With r2SCAN+rVV10, we obtain for Hf2NCl2 (No. 166) a magnetization M of 0.19 Bohr magnetons per atom.